DFT results

When the (010) Fe2SbAsS2 surface (space group Pc, no. 7) (film thickness 5.8 Å) is calculated with LDA (remark: doubtful), the calculated smallest direct gap is 0.226 eV. We ran r²SCAN on a neutral Si vacancy (next to 9 Si, 1 Ti, 1 W and 3 Zr) in ZrTiWSi6 (space group P2) (36-atom cell, from the pure elements) and found that its formation energy is 2.2 eV. We ran BLYP on the (11-20) ordered Sn2.5Ge0.5C2 surface (space group R3m, no. 160) (film thickness 7.5 Å) and found that its electron affinity is 3.9 eV. When the point defect Si_Ge in GeSSe (space group C2, no. 5) (1-in-12 replacement) is calculated with PET-OMat-S (machine-learned potential), the substitution energy is -0.7 eV.